GFN1-xTB (tight binding) predicts that Ga2AlAs3 in #156 has a V/N of 23.2 Å3/atom.
MACE-MPA-0+D3(BJ) (machine-learned potential) predicts that CaMg2PBi in P3m1 has a V/N of 24.6 Å3/atom.